First-principles data

RPBE ΔSCF on r2SCAN+rVV10 geometries run on CoSi2(111) (bare, Si-Co-Si termination), surface Si atom (bonded to 3 Co, and to N of the adsorbate; 0.2 Å above the adsorbate-free surface's top heavy atom) beside intact adsorbed trisilylamine, surface coverage 0.91 nm⁻² (remark: its lab check passed, but had no case like this; at best metastable, as a reacted form is lower) finished: core-level Si 2p3/2 binding energy (from the Fermi level, calibrated to one measured line) = 99.52 eV, core-level Si 2p3/2 binding-energy shift (relative to the substrate's own line) = 0.02 eV
RPBE ΔSCF on r2SCAN+rVV10 geometries run on clean (111) surface of copper, Si atom (bonded to O and 3 C) of intact adsorbed SiMe3(OMe), surface coverage 1.14 nm⁻² (remark: its lab check passed, but had no case like this; the hole is probably overscreened in this small cell) finished: core-level Si 2p3/2 binding energy (from the Fermi level, calibrated to one measured line) = 101.22 eV
PBEsol ΔSCF on r2SCAN+rVV10 geometries run on bare amorphous InGaZnO4, Si atom (bonded to 3 H and N; Si-N 1.74 Å) of intact adsorbed trisilylamine, coverage 0.86 per nm² (remark: its lab check passed, but had no case like this; one small patch, and a learned potential made the glass; at best metastable, as a reacted form is lower) finished: core-level Si 2p3/2 binding energy (from the vacuum level of the adsorbate-free surface, calibrated to one measured line) = 106.84 eV
PBEsol ΔSCF on r2SCAN+rVV10 geometries run on hydroxylated monoclinic HfO2(-111) surface (2.3 terminal OH/nm², 2.3 bridging OH/nm²), Si atom (in Cl3Si; bonded to 3 Cl, and to 2 O of the surface) of the adsorbed product of the step O-H* + SiCl4 → O-SiCl3* + HCl, surface coverage 0.76 nm⁻² (remark: its lab check passed, but had no case like this; the product may have lower forms) finished: core-level Si 2p3/2 binding energy (from the vacuum level of the adsorbate-free surface, calibrated to one measured line) = 107.46 eV
r2SCAN ΔSCF on r2SCAN+rVV10 geometries run on bare Si(100) p(2×2) surface with tilted dimers, surface Si atom (bonded to 3 Si, and to N of the adsorbate; 0.4 Å below the adsorbate-free surface's top heavy atom) beside intact adsorbed HNMe2, surface coverage 0.85 nm⁻² finished: core-level Si 2p3/2 binding energy (from the vacuum level of the adsorbate-free surface, calibrated to one measured line) = 104.97 eV, core-level Si 2p3/2 binding-energy shift (relative to the substrate's own line) = 0.72 eV, initial-state part of the Si 2p3/2 shift (relative to the substrate's own line) = 0.58 eV, final-state (screening) part of the Si 2p3/2 shift (relative to the substrate's own line) = 0.14 eV
HSE06 ΔSCF on r2SCAN+rVV10 geometries run on am-SiO2 with a surface concentration of 4.1 Si-CH3 moieties per nm², surface Si atom (bonded to 3 O and C; 2.7 Å below the adsorbate-free surface's top heavy atom) beside reacted XeF2 (split into Xe (with no bond to the surface), CH3F (with CH3 from the slab, with no bond to the surface) and F (on Si)), surface coverage 0.69 nm⁻² (remark: its lab check passed, but had no case like this; one small patch, and a learned potential made the glass; other products may be lower) finished: core-level Si 2p3/2 binding energy (from the vacuum level of the adsorbate-free surface, calibrated to one measured line) = 107.61 eV, core-level Si 2p3/2 binding-energy shift (relative to the substrate's own line) = -0.49 eV
PBEsol ΔSCF on r2SCAN+rVV10 geometries run on bare (110) face of NiAl, Si atom (bonded to 2 Cl, and to 2 Ni of the surface) of intact adsorbed SiH2Cl2, surface coverage 1.08 nm⁻² (remark: its lab check passed, but had no case like this; partly dissociated, with a bond stretched by over 18%) finished: core-level Si 2p3/2 binding energy (from the Fermi level, calibrated to one measured line) = 101.41 eV
HSE06 ΔSCF on r2SCAN+rVV10 geometries run on bare monoclinic ZrO2(-111), Si atom (in F3Si; bonded to 3 F, and to O of the surface) of reacted SiF4 (split into F3Si (on O and Zr) and F (on Zr)), coverage 0.75 per nm² (remark: its lab check passed, but had no case like this; other products may be lower) finished: core-level Si 2p3/2 binding energy (from the vacuum level of the adsorbate-free surface, calibrated to one measured line) = 109.59 eV
PBEsol ΔSCF on r2SCAN+rVV10 geometries run on bare RuAl(110), Si atom (in C5H16NSi2; bonded to N and 3 C) of reacted SiMe3(NHSiMe3) (split into C5H16NSi2 (on Ru) and CH3 (on Ru)), coverage 1.00 per nm² (remark: its lab check passed, but had no case like this; other products may be lower) finished: core-level Si 2p3/2 binding energy (from the Fermi level, calibrated to one measured line) = 100.77 eV
RPBE ΔSCF on r2SCAN+rVV10 geometries run on pristine (010) facet of Pnma NiSi (smallest lattice constant b), surface Si atom (bonded to 4 Ni and Si, and to F of the adsorbate; 0.1 Å above the adsorbate-free surface's top heavy atom) beside reacted CF3 (split into CF2 (on Si) and F (on Si)), surface coverage 0.89 nm⁻² (remark: its lab check passed, but had no case like this; the thin slab distorts; the surface is metastable, as it has a lower form; other products may be lower) finished: core-level Si 2p3/2 binding energy (from the Fermi level, calibrated to one measured line) = 100.02 eV, core-level Si 2p3/2 binding-energy shift (relative to the substrate's own line) = 0.34 eV
r2SCAN ΔSCF on r2SCAN+rVV10 geometries run on clean (0001) surface of β-Si3N4, surface Si atom (bonded to 3 N, and to Cl of the adsorbate; 0.4 Å below the adsorbate-free surface's top heavy atom) beside intact adsorbed SiCl4, surface coverage 0.67 nm⁻² (remark: its lab check passed, but had no case like this; the surface is metastable, as it has a lower form; at best metastable, as a reacted form is lower) finished: core-level Si 2p3/2 binding energy (from the vacuum level of the adsorbate-free surface, calibrated to one measured line) = 108.25 eV, core-level Si 2p3/2 binding-energy shift (relative to the substrate's own line) = 1.44 eV, initial-state part of the Si 2p3/2 shift (relative to the substrate's own line) = 1.53 eV, final-state (screening) part of the Si 2p3/2 shift (relative to the substrate's own line) = -0.09 eV
PBEsol ΔSCF on r2SCAN+rVV10 geometries run on gaseous bis(trimethylsilyl)tellurium (Te(SiMe3)2), Si atom (bonded to 3 C and Te; one of 2 alike), isolated-molecule calculation (remark: its lab check passed, but lacked some of these elements) finished: core-level Si 2p3/2 binding energy (from the vacuum level, calibrated to one measured line) = 105.92 eV, core-level Si 2p3/2 binding-energy shift (relative to Si bonded to 4 H in gaseous SiH4) = -1.18 eV
r2SCAN ΔSCF on r2SCAN+rVV10 geometries run on Mo(110)-(2×1) with 0.5 ML of O in threefold hollow sites, Si atom (bonded to 2 H and 2 I) of intact adsorbed SiH2I2, surface coverage 0.89 nm⁻² (remark: its lab check passed, but had no case like this; at best metastable, as a reacted form is lower) finished: core-level Si 2p3/2 binding energy (from the Fermi level, calibrated to one measured line) = 101.41 eV
RPBE ΔSCF on r2SCAN+rVV10 geometries run on clean C54-TiSi2(001), Si atom (bonded to 2 H and 2 I) of intact adsorbed SiH2I2, surface coverage 0.64 nm⁻² (remark: its lab check passed, but had no case like this; the thin slab distorts; the surface is metastable, as it has a lower form; at best metastable, as a reacted form is lower) finished: core-level Si 2p3/2 binding energy (from the Fermi level, calibrated to one measured line) = 101.02 eV, core-level Si 2p3/2 binding-energy shift (relative to the substrate's own line) = 1.94 eV
r2SCAN ΔSCF on r2SCAN+rVV10 geometries run on ruthenium (0001) bearing a complete H adlayer in the fcc positions, Si atom (in C9H24NO3Si, which has no bond to the surface; bonded to 3 O and C) of reacted (3-aminopropyl)triethoxysilane (turned into C9H24NO3Si (with H from the slab, with no bond to the surface)), surface coverage 0.63 nm⁻² (remark: its lab check passed, but had no case like this; other products may be lower; the hole is probably overscreened in this small cell) finished: core-level Si 2p3/2 binding energy (from the Fermi level, calibrated to one measured line) = 102.64 eV
PBEsol ΔSCF on r2SCAN+rVV10 geometries run on bare α-Al2O3 (0001) substrate, Si atom (bonded to H and 3 N) of intact adsorbed SiH(NMe2)3, surface coverage 0.73 nm⁻² (remark: its lab check passed, but had no case like this) finished: core-level Si 2p3/2 binding energy (from the vacuum level of the adsorbate-free surface, calibrated to one measured line) = 107.86 eV
r2SCAN ΔSCF on r2SCAN+rVV10 geometries run on Si0.5Ge0.5(100)-(2×1):H with one H per dimer atom, surface Si atom (bonded to Si and 2 Ge, and to O of the adsorbate; 0.1 Å below the adsorbate-free surface's top heavy atom) beside reacted CF3COOH (turned into C2H2F3O2 (with H from the slab, on Si)), surface coverage 0.82 nm⁻² (remark: one random arrangement of the alloy; other products may be lower) finished: core-level Si 2p3/2 binding energy (from the vacuum level of the adsorbate-free surface, calibrated to one measured line) = 104.87 eV, core-level Si 2p3/2 binding-energy shift (relative to the substrate's own line) = 0.92 eV, initial-state part of the Si 2p3/2 shift (relative to the substrate's own line) = 0.60 eV, final-state (screening) part of the Si 2p3/2 shift (relative to the substrate's own line) = 0.32 eV